r2SCAN+rVV10 run on amorphous SiBCN with 8 at.% H (Si28B24N54C8H10 model), reaction Si-N + H2 → Si-H + H-N of one molecule with one Si-N bond, avg. over 3 typical bond sites (remark: this method missed its lab check on reaction energies; the glass is a bond-switching model; this glass's gap and easiest reactions may be those of defects; many such bonds gave no path; at some sites the attacked bond doesn't fully break) finished: reaction energy relative to the gas-phase molecule and the pristine glass (negative = exothermic) = 1.50 eV
RPBE run on C solute at the 52.2° asymmetric Σ75 (3 -4 0)/(2 -11 10) boundary in RuAl (CsCl structure), putative ground state, 3.0 solutes/nm² (remark: not checked against measurements; the solute changed the boundary's structure) finished: average segregation energy per solute atom relative to the most stable site in bulk RuAl (negative if bound) = -1.26 eV
r²SCAN run on amorphous gallium zinc oxide with an atomic Ga:Zn ratio of 1:5, O atom (bonded to 1 Ga and 2 Zn; 3.83 Å from the defect) at an O vacancy holding two H (charge +2; as one H on metal and a hydroxyl; the missing O was bonded to 2 Ga and 1 Zn; nearest metals Ga at 1.4 Å, Zn at 1.9 Å, Ga at 2.3 Å, Zn at 3.6 Å and Zn at 3.6 Å) (remark: not checked against measurements; a learned potential made the glass; includes a lasting rearrangement of the glass; without the cell's charged background, about 0.2 eV higher per unit of positive charge; with the core hole its sign may differ) finished: initial-state O 1s core-level binding energy shift relative to the O average in the defect-free film = -0.36 eV, initial-state O 1s core-level binding energy shift relative to the same atom in the defect-free structure = -0.18 eV
LAK on r2SCAN geometries run on amorphous indium zinc oxide with an atomic In:Zn ratio of 2:1, In atom (bonded to 5 O; 3.50 Å from the defect) (the lower in coupling of 2 such) at interstitial H (charge -1; as H on metal; nearest metals Zn at 1.6 Å, Zn at 1.7 Å, In at 3.0 Å, Zn at 3.3 Å and In at 3.4 Å) (remark: such values missed their lab check, which had only other elements; a learned potential made the glass; usually not the lowest form at this charge) finished: C_Q(¹¹⁵In) = 269 MHz
GGA-PBEsol run on asymmetric 43.2° grain boundary (5 -8 4)/(-10 -2 1) (Σ35) in fcc Cu (remark: not checked against measurements) finished: grain boundary energy (γ_gb) = 1.08 J m-2
r2SCAN+rVV10 run on single Zn adatom on freestanding graphene with a trivacancy (V3), at the relaxed adatom position (remark: this method missed its lab check) finished: distance from the sheet's mid-plane = 0.03 Å
r2SCAN+rVV10 run on Mg-doped polar orthorhombic Hf0.5Zr0.5O2 (Pca2₁) with Mg on 3.12% of cation sites and charge-compensating vacancies on 1.56% of O sites, film constrained in plane to the (001) net of the polar phase, biaxially strained by +2%, own lowest-energy orientation, alloy modeled by one Zr16Hf15MgO63 SQS finished: cell volume per cation = 34.22 Å³, σ_∥ (mean in-plane stress, tensile positive) = 5.8 GPa
r2SCAN on r2SCAN+rVV10 geometries run on Ir(111), with a quarter layer of O in fcc hollows (2×2), N atom (bonded to 2 C and Zr; N-C 1.45 Å, N-Zr 2.11 Å) of intact adsorbed ZrCp(NMe2)3, coverage 0.98 per nm² (remark: the hole is probably overscreened in this small cell; a charge-transfer final state, so the main line may lie higher) finished: final-state Bader charge of N, including the core-hole charge = -1.19 e, gain in QTAIM electron population of the adsorbate due to the core hole (exaggerates the charge transfer) = 0.67